{"compound": "substitutional Mn (on Ti) at the (101) twin interface in Strukturbericht C54 TiSi2", "system": "coverage of 2.49 solute atoms per nm², with c the longest axis and a the shortest", "method": "PBEsol + Landauer transport", "remark": "the same calculation in r2SCAN missed its lab check on pure metals' clean boundaries; what a magnetic solute adds depends strongly on the functional; the functionals differ on the solute's moment; may not be converged", "solute-induced increase in specific grain boundary resistance [fΩ m²]": 1.23, "area-specific resistance [fΩ m²]": 2.20, "R̄ [%]": 58.6, "Landauer conductance per unit area [×10¹⁵ S/m²]": 0.2662}
{"compound": "Co on the Sc site at the Σ11 (113)[1-10] symmetric tilt GB in L1_2 Al3Sc", "system": "areal solute density 1.81 atoms/nm²", "method": "r²SCAN + Landauer transport", "remark": "this method missed its lab check on pure metals' clean boundaries; the functionals differ widely on the added resistance; what a magnetic solute adds depends strongly on the functional; the functionals differ on the solute's moment; may not be converged", "solute-induced increase in specific grain boundary resistance [fΩ m²]": -0.070, "area-specific resistance [fΩ m²]": 1.67, "R̄ [%]": 48.9, "Landauer conductance per unit area [×10¹⁵ S/m²]": 0.2925}
{"compound": "Sn solute at the Σ9 (221)[1-10] STGB in bcc Mo", "system": "substitutional at Mo site, 3.36 solute atoms/nm²", "method": "r²SCAN + Landauer transport", "remark": "this method missed its lab check on pure metals' clean boundaries; may not be converged", "solute-induced increase in specific grain boundary resistance [fΩ m²]": 0.217, "area-specific resistance [fΩ m²]": 1.11, "R̄ [%]": 57.1, "Landauer conductance per unit area [×10¹⁵ S/m²]": 0.5141}
{"compound": "hydrogen-containing Σ = 7 (321)[-111] symmetrical tilt boundary in body-centred cubic W", "system": "interstitial, 5.32 solute atoms/nm²", "method": "r²SCAN + Landauer transport", "remark": "this method missed its lab check on pure metals' clean boundaries; may not be converged", "solute-induced increase in specific grain boundary resistance [fΩ m²]": 0, "area-specific resistance [fΩ m²]": 1.17, "R̄ [%]": 49.3, "Landauer conductance per unit area [×10¹⁵ S/m²]": 0.4207}
{"compound": "Mg at the Σ19 (331)[1-10] symmetric tilt grain boundary in fcc Cu", "system": "substitutional at Cu site, 0.9 solute atoms/nm²", "method": "LAK + Landauer transport", "remark": "the same calculation in r2SCAN missed its lab check on pure metals' clean boundaries; may not be converged", "solute-induced increase in specific grain boundary resistance [fΩ m²]": -0.001, "area-specific resistance [fΩ m²]": 0.263, "R̄ [%]": 23.3, "Landauer conductance per unit area [×10¹⁵ S/m²]": 0.8850}
{"compound": "F solute at the fcc Ir Σ5 (001) twist boundary", "system": "substitutional at Ir site, 1.35 solute atoms/nm²", "method": "LAK + Landauer transport", "remark": "the same calculation in r2SCAN missed its lab check on pure metals' clean boundaries; may not be converged", "solute-induced increase in specific grain boundary resistance [fΩ m²]": 0.055, "area-specific resistance [fΩ m²]": 0.678, "R̄ [%]": 57.5, "Landauer conductance per unit area [×10¹⁵ S/m²]": 0.8472}
{"compound": "Ru_Cu at the (211) twin boundary in θ-CuAl2", "system": "areal solute density 2.71 atoms/nm²", "method": "PBEsol + Landauer transport", "remark": "the same calculation in r2SCAN missed its lab check on pure metals' clean boundaries; may include another fault beside the boundary; may not be converged", "solute-induced increase in specific grain boundary resistance [fΩ m²]": 0.193, "area-specific resistance [fΩ m²]": 1.06, "R̄ [%]": 51.1, "Landauer conductance per unit area [×10¹⁵ S/m²]": 0.4825}
{"compound": "Co substituting for Si at the Σ9 (221)[1-10] symmetric tilt grain boundary in fluorite CoSi2", "system": "0.79 solute atoms per nm²", "method": "PBEsol + Landauer transport", "remark": "the same calculation in r2SCAN missed its lab check on pure metals' clean boundaries; a lower, rearranged form isn't counted; what a magnetic solute adds depends strongly on the functional; the functionals differ on the solute's moment; may not be converged; its magnetic state is unsure", "solute-induced increase in specific grain boundary resistance [fΩ m²]": 0.9, "area-specific resistance [fΩ m²]": 2.79, "R̄ [%]": 69.6, "Landauer conductance per unit area [×10¹⁵ S/m²]": 0.2493}